DFT results

Within RPBE//r²SCAN+rVV10, the etch step (*Si)2(*SiCl)Si• + HBr(g) → (*Si)2(*SiCl)SiBr + H(g) (the dangling bond taking Br from HBr) on Si(100)-(2×1):Cl with one Cl on each dimer atom (1.18 nm² cell) (remark: r2SCAN+rVV10 missed its lab check on barriers; semilocal DFT tends to lower or remove radicals' barriers) is found to have a reaction barrier with respect to the adsorbed reactant of 0.77 eV, a relative energy of the transition state, with the separated reactants as zero of 0.83 eV, an E_TS − E_products(ads) of 0.04 eV and a maximum energy climb along the path through desorption, from any state to a later one of 0.83 eV. The reaction Si2Cl6 → SiCl3* + SiCl3* (dissociative adsorption; SiCl3 = trichlorosilyl) on bare β-Si3N4(0001) (1.50 nm² cell) was studied in RPBE//r²SCAN+rVV10 (remark: r2SCAN+rVV10 missed its lab check on barriers), where its ΔE‡ relative to the adsorbed reactants equals 1.53 eV and its energy of the activated complex with the isolated reactants taken as zero equals 0.36 eV. Within r²SCAN+rVV10, the etch step ClF3(g) → ClF2 (on 2 Ni) + F (on 1 Ni) (ClF3 breaking its Cl-F bond) on clean NiO(100) surface (1.38 nm² cell) (remark: not checked against measurements; no Hubbard U; no saddle was found) is found to have an activation energy from the initial state of 0.00 eV. Within rev-vdW-DF2//r²SCAN+rVV10, the reaction SiH4(g) → SiH3* + H* (dissociative adsorption; SiH3 goes to the N atom and H to the Al atom) at two bonded surface atoms (bare Al and bare N) on clean (101̄0)-oriented AlN surface (1.23 nm² cell) (remark: r2SCAN+rVV10 missed its lab check on barriers) is found to have an activation energy with respect to the adsorbed reactant of 0.06 eV, a ΔE‡ measured from the infinitely separated reactants of -0.41 eV and a reverse barrier of 1.96 eV. The etch step *NH + HBr(g) → Br (on 1 Zr) + *NH-H (HBr splitting its H-Br bond; once the site has reacted with 1 HBr) on clean ZrN(100) surface (1.36 nm² cell) was studied in rev-vdW-DF2//r²SCAN+rVV10 (remark: not checked against measurements; a barrierless path may exist), where its reaction barrier with respect to the adsorbed reactant equals 0.47 eV, its relative energy of the transition state, with the separated reactants as zero equals -0.26 eV and its reverse barrier equals 1.70 eV. The reaction O-H* + EtI → O-C2H5* + HI (EtI = iodoethane) on a-SiO₂ (4.1 OH/nm²) (1.45 nm² cell) was studied in rev-vdW-DF2//r²SCAN+rVV10 (remark: r2SCAN+rVV10 missed its lab check on barriers; one patch of a glass that a learned potential made; the slab has a lower form), where its energy barrier with respect to the adsorbed state equals 1.96 eV and its transition-state level, with the zero of energy at the separated reactants equals 1.24 eV. The reaction Mo(MeCp)(CO)2(NO) → O* + C8H7MoNO2* (Mo(MeCp)(CO)2(NO) = dicarbonyl(methylcyclopentadienyl)(nitrosyl)molybdenum) on clean Cu(111) (0.88 nm² cell) was studied in rev-vdW-DF2//r²SCAN+rVV10 (remark: r2SCAN+rVV10 missed its lab check on barriers), where its energy barrier with respect to the adsorbed state equals 0.85 eV and its transition-state level, with the zero of energy at the separated reactants equals 0.11 eV. Within r²SCAN+rVV10, the ligand transfer F* + AlH(CH3)2 → H* + AlF(CH3)2, which hands H to a top Hf atom (originally bonded to 5 F and 3 O) on fluorinated m-HfO₂(1̄11), F areal density 18.3 × 10¹⁴ cm⁻² (1.31 nm² cell) (remark: this method missed its lab check on barriers; a lower path may exist; other bonds change too; the starting site has a lower form; the surface is metastable, as it has a lower form) is found to have a reaction barrier with respect to the adsorbed reactant of 1.10 eV, a relative energy of the transition state, with the separated reactants as zero of -0.68 eV, an E_TS − E_products(ads) of 1.75 eV and a maximum energy climb along the path through desorption, from any state to a later one of 2.45 eV. Within r²SCAN+rVV10, the reaction Br* + H* → HBr(g) (recombinative desorption) at two neighbouring top atoms (Ge-Br and Ge-H) on otherwise H-passivated Ge(111) surface (1.25 nm² cell) (remark: this method missed its lab check on barriers; no saddle was found) is found to have an activation energy of 2.59 eV. Within optB88-vdW//r²SCAN+rVV10, the reaction [C2H6N]* + Ru(PhEt)(Et-chd) → [C2H6N]Ru(PhEt)* + Et-chd (Ru(PhEt)(Et-chd) = (1-ethyl-1,4-cyclohexadiene)(ethylbenzene)ruthenium) at a full inhibitor layer of bis(dimethylamino)dimethylsilane (bound by SiMe2(NMe2)2 → SiC4H12N* + C2H6N*; 1.1 per nm²) on bare TiN(100) (1.78 nm² cell) (remark: not checked against measurements; from a constrained structure, not a true saddle; its electronic state is in doubt) is found to have an energy barrier with respect to the adsorbed state of 3.05 eV. Within rev-vdW-DF2//r²SCAN+rVV10, the reaction SiH3CH3(g) → SiH2CH3* + H* (dissociative adsorption) at the two atoms of one dimer (bare Si and bare Si) on clean Si₀.₅Ge₀.₅(001)-(2×1) surface, pseudomorphically strained to Si (−2.0% strain) (2.36 nm² cell) (remark: r2SCAN+rVV10 missed its lab check on barriers; one random arrangement of the alloy) is found to have an activation energy with respect to the adsorbed reactant of 0.38 eV, a ΔE‡ measured from the infinitely separated reactants of -0.05 eV, a reverse barrier of 1.96 eV and an overall reaction barrier, maximum energy rise from any state to a subsequent state of 0.38 eV. The reaction H(g) + CH3* → CH2* + H2(g) (abstraction by a radical) at a surface Si atom at a step's edge on stepped 4H-SiC(0001̄) surface with bilayer steps, H-terminated except at the reaction site (a neighbouring Si bears H, 2.62 nm² cell) was studied in ωB97M-V//r²SCAN+rVV10 (remark: r2SCAN+rVV10 missed its lab check on barriers; a barrierless path may exist), where its activation energy with respect to the adsorbed reactant equals 0.35 eV, its ΔE‡ measured from the infinitely separated reactants equals 0.39 eV, its barrier for the back reaction of the adsorbed products equals 0.57 eV and its overall barrier height, largest energy difference between any state and a later, higher one, counting desorption equals 0.39 eV. The reaction O-H* + Ru(tmm)(CO)3 → O-Ru(CO)3(tmm·H)* (Ru(tmm)(CO)3 = tricarbonyl(trimethylenemethane)ruthenium) on amorphous WO₃ surface bearing 4.1 OH groups per square nanometer, a model of the native oxide on W metal (1.46 nm² cell) was studied in ωB97M-V//r²SCAN+rVV10 (remark: r2SCAN+rVV10 missed its lab check on barriers; one patch of a glass that a learned potential made), where its energy barrier with respect to the adsorbed state equals 0.92 eV and its transition-state level, with the zero of energy at the separated reactants equals 0.18 eV. Within optB88-vdW//r²SCAN+rVV10, the reaction CH3S* + H* → MeSH at a full inhibitor layer of methanethiol (bound by MeSH + OH* → CH3S* + H2O; 4.5 per nm²) on a-Al₂O₃ (7.2 OH/nm²) (1.11 nm² cell) (remark: r2SCAN+rVV10 missed its lab check on layers' densities and losses; an unconfirmed saddle; one patch of a glass that a learned potential made; the slab has a lower form) is found to have an activation barrier of 0.91 eV. The reaction C4H12NOSi* + H* → C4H13NOSi at a full inhibitor layer of bis(dimethylamino)dimethylsilane (bound by SiMe2(NMe2)2 + H* → SiC4H12N* + C2H7N; 1.4 per nm²) on Cu₂O(100) with 5.6 bridging OH/nm² (model of native copper oxide) (1.43 nm² cell) was studied in optB88-vdW//r²SCAN+rVV10 (remark: r2SCAN+rVV10 missed its lab check on layers' densities and losses; a higher saddle may lie on the way; the saddle may be that of another motion), where its activation barrier equals 2.07 eV. The reaction AsH3(g) + CH3* → AsH2* + CH4(g) (exchange with a surface group; the molecule's H atom bonds to the surface group's C atom, and the rest of the molecule stays on the surface) at a surface Ga atom on otherwise clean GaAs(111)A-2×2 (a neighbouring As bears H, 1.66 nm² cell) was studied in RPBE//r²SCAN+rVV10 (remark: not checked against measurements), where its activation energy with respect to the adsorbed reactant equals 1.11 eV, its ΔE‡ measured from the infinitely separated reactants equals 1.11 eV and its barrier for the back reaction of the adsorbed products equals 1.90 eV. Within r²SCAN+rVV10, the reaction SiMe2Cl2 → SiC2H6* + Cl* + Cl* (SiMe2Cl2 = dichlorodimethylsilane) on bare Ru(0001) (1.01 nm² cell) (remark: this method missed its lab check on barriers) is found to have an energy barrier with respect to the adsorbed state of 0.49 eV and a transition-state level, with the zero of energy at the separated reactants of -0.42 eV. The reaction H2O → OH* + H* (dissociative adsorption) on clean Rh(111) (0.99 nm² cell) was studied in r²SCAN+rVV10 (remark: this method missed its lab check on barriers; r2SCAN+rVV10's magnetism here may be an artefact), where its activation energy with respect to the adsorbed reactant equals 0.98 eV, its ΔE‡ measured from the infinitely separated reactants equals 0.35 eV and its reverse barrier equals 1.03 eV.